Simulation summary

O ingress at the Si-terminated (112) face of MoSi₂ (tetragonal), 1.2 O/nm², most stable site at depth ≤ 2.15 Å → most stable site at 2.15–4.3 Å depth; r2SCAN+rVV10 on rescaled rev-vdW-DF2 geometries (remark: not checked against measurements); overall barrier (without zero-point energy) 1.20 eV
gaseous IrCp(PF3), name: (cyclopentadienyl)(trifluorophosphine)iridium; r2SCAN-D4//ωB97X-D3(BJ) (remark: not checked against measurements); anion vertical detachment energy 2.06 eV
amorphous In-Zn-O with In:Zn = 1:1, O atom (neighbours Zn at 2.01 Å (which has 4 O), In at 2.07 Å (4 O), In at 2.20 Å (6 O); 2.69 Å from the defect) at an O vacancy (charge +2; the missing O was bonded to 2 In and 2 Zn; nearest metals Zn at 2.1 Å, In at 2.3 Å, In at 2.5 Å, Zn at 3.0 Å and Zn at 3.1 Å); LAK on r2SCAN geometries (remark: such values missed their lab check; a learned potential made the glass); quadrupole coupling C_Q of ¹⁷O -2.35 MHz; field-gradient asymmetry η 0.10
H-terminated Si₀.₅Ge₀.₅(100)-(2×1) (one H per dimer atom), band of the symmetric Hf-Cl stretch of Cl bonded to Hf (one mode per cell) at the reacting site after the step Si-H* + HfCl4 → Si-HfCl3* + HCl, cell area 1.2 nm²; rev-vdW-DF2 (remark: not checked against measurements; one random arrangement of the alloy; the product may have lower forms); infrared intensity (per cell, field normal to the surface) 9.3 km/mol
gaseous HfCp2F2, name: bis(cyclopentadienyl)difluorohafnium; ωB97X-D3(BJ); zero-point energy 4.757 eV
quartz (O₂Si) [P3₂21], hydrogen interstitial next to hafnium on the silicon site, charge 0, spin 1/2, about C1 symmetry, nucleus: Si with 4 O at 1.60 to 1.62 Å, 3.7 Å from the atom with the most spin; hybrid DFT (HSE06) (remark: this charge is never the stable one; the isotropic part lacks core polarization); principal ²⁹Si hyperfine value (smallest in size) -5.12 MHz; principal ²⁹Si hyperfine value (middle in size) -5.44 MHz; principal ²⁹Si hyperfine value (largest in size) -7.79 MHz
amorphous HfO2 with 6.7 OH per nm², reaction O-H* + Hf(MeCp)2Me2 → O-Hf(MeCp)2Me* + CH4 (Hf(MeCp)2Me2 = dimethylbis(methylcyclopentadienyl)hafnium) at a full inhibitor layer of (dimethylamino)trimethylsilane (bound by SiMe3(NMe2) + H* → SiC3H9* + C2H7N; 2.5 per nm²), less one molecule per cell,, 1.19 nm² cell; optB88-vdW//r2SCAN+rVV10 (remark: not checked against measurements; one patch of a glass that a learned potential made); transition-state energy (relative to the separated reactants) 0.13 eV; activation barrier (from the adsorbed state) 1.45 eV; shift of the transition-state energy by the inhibitor (inhibited less uninhibited surface, each at its best site) 0.72 eV
gaseous ReO3(OMe), name: methoxotrioxorhenium; binary-encounter-Bethe (BEB) theory on Hartree-Fock orbitals with an ωB97M-V threshold (remark: not checked against measurements; Hartree-Fock's electronic state may differ from DFT's); total electron-impact ionization cross section at 100 eV 11.0 Å²; total electron-impact ionization cross section at 200 eV 9.60 Å²; total electron-impact ionization cross section at 500 eV 6.08 Å²; total electron-impact ionization cross section at 1000 eV 3.80 Å²
antipolar o-HfO₂ (Pbca) with 9.38% Cd cation substitution compensated by 4.69% vacancies on the O sublattice, 0 GPa, Hf₂₉Cd₃O₆₁ quasirandom supercell, single configuration; r2SCAN+rVV10 (remark: not checked against measurements); calculated band gap (counting any defect levels) 3.6 eV
clean W(110), reaction EtI → C2H4* + I* + H* (in which further bonds part too; EtI = iodoethane), 1.13 nm² supercell, gas pressure 10 Pa; transition-state theory on optB88-vdW//r2SCAN+rVV10 (remark: r2SCAN+rVV10 missed its lab check on sticking probabilities; a structure isn't fully relaxed); Arrhenius activation energy of the reaction from the adsorbed state (250 °C) 0.12 eV; log10 of the rate constant of the reaction from the adsorbed state in s⁻¹ (250 °C) 11.4; log10 of the reaction probability per collision (250 °C) 0.0
gaseous Nb(NtBu)F3; PBE0-D3(BJ); Nb-N distance (centre to ligand) 1.725 Å; Nb-F distance (centre to ligand) 1.874 Å; intrinsic atomic orbital charge on the central Nb 1.79 e; Bader charge on the central Nb 2.70 e
V_O in amorphous In-Zn-O (In:Zn = 1:2 at. ratio), averaged over all O with 3 In and 2 Zn nearest neighbours; DFT (r2SCAN) (remark: a learned potential made the glass; not checked against measurements); energy relative to the average O site (charge +2) -0.18 eV
β-Si₃N₄ (0001), clean surface, etch step *NH2 + *NH → *N + NH3(g) (NH3 forming from NH2 and a neighbouring NH; once the site has reacted with 3 HF), 1.50 nm² surface cell; r2SCAN+rVV10 (remark: not checked against measurements; the surface is metastable, as it has a lower form); desorption energy of the gaseous product 2.47 eV
gas-phase dissociative electron attachment e⁻ + ZrCp2 → ZrCp + Cp⁻; B2GP-PLYP-D3(BJ)//ωB97X-D3(BJ) (remark: not checked against measurements; a ground state's spin is unsure); thermochemical threshold energy at 0 K 3.27 eV
lithium adatom on free-standing single-layer 1T-PtSe₂; r2SCAN+rVV10 (remark: not checked against measurements); formation energy when neutral (from bcc Li) -0.52 eV
5-coordinated surface site of ScF₃ (100), reaction Sc* + TMEDA(g) → Sc(TMEDA)* (TMEDA = tetramethylethylenediamine) at a top Sc atom (originally bonded to 5 F), 1.62 nm² surface cell; HSE06-D3(BJ)//r2SCAN+rVV10 (remark: not checked against measurements); reaction energy of the ligand's uptake -2.06 eV